DFT results

formula	space group	system	theory	remark	computed E_gap [eV]	experiment
MgAuSb	P63/mmc, No. 194	-	sX-LDA	-	0.00	-
MnP-type MoAs	Pnma	+1.5% uniaxial strain along [010]	HSEsol	-	0.00	-
LiLu2NbO6	P21/c, No. 14	+1.6% biaxial strain in the (010) plane, other dimensions held	HSE06 hybrid DFT	-	5.18	-
C10H10Br4	P21/c, No. 14	at 6 GPa	HSE06+D3(BJ)	-	3.47	-
YSe	Pm-3m, No. 221	-	WC	-	0.00	YSe (Fm-3m): band gap = 0 eV (a metal, no gap)
KTlCa2Br6	R3, No. 146	on the lattice of KTlPb2Br6	sX-LDA	-	4.77	-
LaCr2Si2	I4/mmm, No. 139	+0.8% uniaxial strain along [110]	DFT (PBEsol)	-	0.00	-
CdSnMg2Te4	I-4	-	HSE06 hybrid DFT	-	1.40	-
Ti2N2Se	P-3m1, No. 164	-	DFT-LDA	-	0.00	-
Pb2MgSbBi	Cmc21, No. 36	on the lattice of Ca2MgSbBi	DFT (PBEsol)	-	0.00	-
Sc2Ta2BC2	P1, No. 1	-	HSE06 hybrid DFT	-	0.00	-
Y3PdNiCuGa3	P-6, No. 174	-	r2SCAN meta-GGA	-	0.00	-
Sr2Mg2ZnHg3Si4	Cm, No. 8	-	HSE06 hybrid DFT	-	0.00	-
HfZrTi2O8	P422, No. 89	-	r2SCAN meta-GGA	-	3.38	-
AgC2N3	Pnma, No. 62	+2.4% biaxial strain in the (100) plane, other dimensions held	DFT (PBEsol)	-	3.32	-
LaInS2	R-3m, No. 166	at 1 GPa	r²SCANh	-	2.18	-
CdZn4S2Se3	R3m, No. 160	+2.4% biaxial strain in the (0001) plane	HSE06 hybrid DFT	-	2.20	-
double perovskite Sr2AlNbO6	-	+3.6% uniaxial strain along [111], other dimensions held	DD-RSH-CAM	-	5.76	-
mawsonite (Cu6Fe2SnS8)	-	+3% biaxial strain in the (001) plane, other dimensions held	HSE06 hybrid DFT	not the ground state	0.00	-
Pd2CuGa	P4/mmm, No. 123	-	DFT (PBEsol)	-	0.00	-
Cd2Pb3Sn3S8	Pmm2, No. 25	+1.5% uniaxial strain along [100], other dimensions held	r²SCAN0	-	0.95	-
Ga2Al2PAs3	P3m1, No. 156	+1% uniaxial strain along [0001]	HSE06 hybrid DFT	-	1.80	-
Mg2Nb2O7	C2/m, No. 12	-	HSE06 hybrid DFT	-	4.95	-
NbTa	Cmmm, No. 65	-	WC	-	0.00	-